At the ωB97M-V//PBE0-D3(BJ) level, the gas-phase reaction WO2F2 → WO2F + F shows a ΔH_r(T = 298 K) of 577.0 kJ mol⁻¹.
According to HSE06 on r2SCAN geometries, an O atom (bonded to 3 Ga; 3.95 Å from the defect) at an O vacancy holding one H (charge +1; as H on metal; the missing O was bonded to 1 In and 2 Zn; nearest metals Zn at 2.0 Å, In at 2.1 Å, Zn at 2.3 Å, Ga at 2.8 Å and Ga at 3.0 Å) in amorphous-phase InGaZnO4 (remark: such values missed their lab check; a learned potential made the glass) has an oxygen-17 quadrupolar coupling C_Q of 5.49 MHz.